Computed values

When ordered Hf0.5Ti0.5N (#123) (uniaxial [110] strain of -1.6%) is calculated with DFT (PBEsol), the unit-cell edge length a is 3.073 angstrom, the c-axis lattice parameter is 4.376 angstrom, the density is 10.22 g/cc, the average nearest-neighbour interatomic distance is 2.153 angstrom, the minimum first-shell distance around N is 2.153 angstrom and the maximum first-shell bond length around nitrogen is 2.193 angstrom.
We ran DFT (PBEsol) on ordered Sn0.5Ge0.5 (#156) (uniaxial [0001] strain of -3.6%) and found that its unit-cell edge length a is 4.347 angstrom, its c-axis lattice parameter is 13.71 angstrom, its density is 5.665 g/cc, its average nearest-neighbour interatomic distance is 2.583 angstrom, its minimum first-shell distance around Ge is 2.464 angstrom and its maximum first-shell bond length around germanium is 2.636 angstrom.
When WMo3O8 (P-6m2) (-1% uniaxial strain along [1-100]) is calculated with rev-vdW-DF2, the unit-cell edge length a is 2.802 angstrom, the c-axis lattice parameter is 20.02 angstrom, the density is 7.262 g/cc, the average nearest-neighbour interatomic distance is 2.030 angstrom, the minimum first-shell distance around W is 2.038 angstrom and the maximum first-shell bond length around tungsten is 2.048 angstrom.
When Cd3V2O8 (Pmc21) is calculated with PBE+U, the unit-cell edge length a is 7.016 angstrom, the lattice constant b is 5.463 angstrom and the c-axis lattice parameter is 10.03 angstrom.
We ran PBE+D3(BJ) on SnZnO2 (#99) (pressurized to 1 GPa) and found that its unit-cell edge length a is 3.860 angstrom, its c-axis lattice parameter is 4.296 angstrom, its density is 5.604 g/cc, its average nearest-neighbour interatomic distance is 2.066 angstrom, its minimum first-shell distance around Sn is 2.222 angstrom and its maximum first-shell bond length around tin is 2.222 angstrom.
We ran DFT (PBEsol) on ordered Si1.5Ge0.5C (#44) and found that its unit-cell edge length a is 3.204 angstrom, its lattice constant b is 10.16 angstrom, its c-axis lattice parameter is 4.832 angstrom, its density is 3.817 g/cc and its average nearest-neighbour interatomic distance is 1.988 angstrom.
When InCr3Ga2O9 (Cmcm) is calculated with PBE+U, the unit-cell edge length a is 9.680 angstrom, the lattice constant b is 5.797 angstrom and the c-axis lattice parameter is 12.03 angstrom.
When Ba3ZrTi2O9 (#25) is calculated with r2SCAN meta-GGA, the unit-cell edge length a is 4.077 angstrom, the lattice constant b is 12.10 angstrom, the c-axis lattice parameter is 4.159 angstrom, the density is 6.012 g/cc and the average nearest-neighbour interatomic distance is 2.124 angstrom.